[B3LYP-D4/C-PCM with no outer waters] [Cu(C4H2O4)(H2O)3] in aqueous solution, square pyramidal, doublet, ligand bound by 2 carboxyl O; ligand, in any protonation state: maleate: Cu–O(carboxyl) distance = 1.936 Å, shortest Cu–O(aqua) bond length = 2.043 Å, longest Cu–water bond distance = 2.287 Å
[B3LYP-D4/C-PCM with no outer waters] [Cu(C3H6NO2)(H2O)4]⁺ in aqueous solution, octahedral, doublet, ligand bound by 1 amine N and 1 carboxyl O; ligand, in any protonation state: β-alaninate: Cu–O(carboxyl) distance = 1.966 Å, r(Cu–N_amine) = 1.995 Å, shortest Cu–O(aqua) bond length = 2.060 Å, longest Cu–water bond distance = 2.413 Å